Simulation summary

1. GaIn3Te2Se2, two-dimensional structure, -2% uniaxial strain in its plane, at right angles to a shortest lattice vector: PBE+D3 (remark: doubtful) electron affinity (EA) 4.26 eV
2. In8Te2Se5S, two-dimensional structure, +1.5% uniaxial strain in its plane, at right angles to a shortest lattice vector: PBE+D3(BJ) electron affinity (EA) 4.30 eV
3. WMoSe4, sheet, -0.75% uniaxial strain in its plane, at right angles to a shortest lattice vector: DFT-PBEsol electron affinity (EA) 3.70 eV
4. GaSe, two-dimensional structure: HSE03 electron affinity (EA) 3.71 eV
5. Sn2TiZrS8, two-dimensional structure, +4% biaxial strain in its plane: optB88-vdW electron affinity (EA) 6.75 eV
6. Ga2In2Se3Te, two-dimensional structure, +0.75% biaxial strain in its plane: DFT-PBEsol (remark: doubtful) electron affinity (EA) 4.23 eV
7. Hf3S5Te, two-dimensional structure: HSE06@PBE electron affinity (EA) 4.57 eV
8. TiPbBr6, two-dimensional structure, +0.8% uniaxial strain along a shortest lattice vector: DFT-HSE06 electron affinity (EA) 4.79 eV
9. MoTe2, two-dimensional structure: DFT (LDA) electron affinity (EA) 3.94 eV
10. BiSbSeTe2, two-dimensional structure, +3% uniaxial strain along a shortest lattice vector: HSE06@PBE electron affinity (EA) 4.41 eV
11. Hf2TeSeS2, two-dimensional structure, +1% biaxial strain in its plane: DFT (LDA) (remark: doubtful) electron affinity (EA) 5.19 eV
12. BaSn3O4, sheet: DFT-PBE (remark: doubtful) electron affinity (EA) 1.21 eV
13. AlN, two-dimensional structure: PBE0@PBE electron affinity (EA) 1.84 eV
14. Ga4N3Cl3, sheet, +1% uniaxial strain along a shortest lattice vector: HSE06@PBE (remark: doubtful) electron affinity (EA) 3.86 eV
15. Ga2TeSe, two-dimensional structure: rev-vdW-DF2 (remark: doubtful) electron affinity (EA) 4.48 eV
16. SbInSe2Te, two-dimensional structure, +2% biaxial strain in its plane: DFT-PBEsol electron affinity (EA) 5.18 eV
17. Ga6TeSe2S3, two-dimensional structure: DFT (LDA) (remark: doubtful) electron affinity (EA) 4.51 eV
18. WSTe, two-dimensional structure: DFT-HSE06 (remark: doubtful) electron affinity (EA) 2.83 eV
19. InGaS2, sheet, on the lattice of InGaSe2: DFT-HSE06 electron affinity (EA) 4.73 eV
20. Sb2Te3, two-dimensional structure: DFT (LDA) electron affinity (EA) 4.45 eV
21. Al2SeS, sheet: PBE+D3(BJ) electron affinity (EA) 3.88 eV
22. WTe2, sheet, -0.5% biaxial strain in its plane: optB86b-vdW electron affinity (EA) 3.65 eV
23. LiO4Br, two-dimensional structure: DFT-HSE06 electron affinity (EA) 4.20 eV
24. BiI3, two-dimensional structure: DFT-r2SCAN electron affinity (EA) 3.90 eV